DFT results

compound & system & method & remark & atomic s spin population ρs in the PAW sphere [electrons] & p spin population ρp inside the atom's PAW sphere [electrons] \\
\hline
amorphous InGaZnO4 with a low mass density of 5.24 g cm⁻³ & O atom (neighbours Ga at 1.78 Å (which has 2 O), Zn at 1.94 Å (4 O), Zn at 1.96 Å (4 O); 2.9 Å from the defect) at an O vacancy holding one H (charge 0; as H on metal; the missing O was bonded to 2 Ga and 1 Zn; nearest metals Ga at 1.7 Å, Ga at 1.8 Å, Zn at 3.1 Å, Zn at 3.4 Å and In at 3.8 Å) & LAK on r2SCAN geometries & a learned potential made the glass; this form is never the stable one in HSE06 & 0.004 & 0.075 \\